DFT results

compound; space group; system; method; result
monazite-type LaAsO4; P21/c; -; DFT-HSE06; "optical permittivity ε_opt 3.38; lowest optical phonon frequency at Γ 76 cm⁻¹; highest phonon frequency at Γ with the non-analytical term correction 931 cm⁻¹"
CdMg2S3; No. 36; Na_Mg; the study of a defect (r2SCAN, along one configuration coordinate); "defect emission linewidth (FWHM) at T = 300 K 0.40 eV; Huang-Rhys factor of the defect 18.8"
AlB2BiO6; No. 15; -; DFT-r2SCAN; atomic volume 9.1 Å^3/atom
MgO6Sc2Si; No. 14; -; DFT-r2SCAN; "modulus of elasticity in shear 119 GPa; elastic modulus 298 GPa"